Ca$_{4}$Pt$_{3}$TiO$_{12}$ in R-3, #148, ion: Cu, by: interstitial, directions: 1 by r2SCAN (on a learned potential's structures, which DFT didn't relax again where its forces were small, with any size correction from that potential's own relaxations) (remark: here with no correction for the supercell's size) → E$_{m}$ (Cu_i, lowest-barrier path) 1.86 eV
ordered GaAlGe$_{4.5}$Si$_{0.5}$O$_{13}$ in P-1, #2 by G0W0 with the Bethe-Salpeter equation (from r2SCAN) → calculated E$_{g}$^opt (G0W0+BSE) 4.99 eV, energy of the lowest-lying direct excitonic state at the G₀W₀+BSE level 5.01 eV, calculated exciton binding energy E$_{b}$ accounted for in the optical band gap 0.29 eV